Simulation summary

## C40H32N2O4 in P-1
HSE06 hybrid DFT results
computed direct band gap: 4.88 eV
computed band gap including spin-orbit coupling: 4.80 eV